Simulation summary

Task: estimate the HSE12s result for F7NiRb3 (space group P4/mbm).
Answer: calculated largest gap near EF 3.312 eV and calculated electronic gap between occupied and empty levels 3.312 eV